When brannerite-type MnV2O6 [C2/m] is calculated with r²SCAN+rVV10, the largest site-resolved magnetic moment is 3.91 μ_B, the volume magnetization μ0M is 0.00 T and the energy change from FM to the most stable non-FM ordering is -1 meV per magnetic atom.

We ran PBE on Al2Ba4O7 [R-3m, #166] and found that its mean atomic volume is 21.1 A^3/atom.

We ran r²SCAN on the (111) surface of NbOsIr2 [P4/mmm] and found that its specific surface energy is 2.83 J/m^2.

When Mg2PoTe [I-42d] is calculated with HSE06 with spin-orbit coupling, the ΔEg (smallest vertical gap minus band gap, HSE06 with SOC) is 0.00 eV and the decrease in the HSE06 bandgap on including SOC is 0.59 eV.